compound; symmetry; method; formation energy [eV/atom]
Mg4Cd2Te3S3; P1, #1; PBEsol; -0.88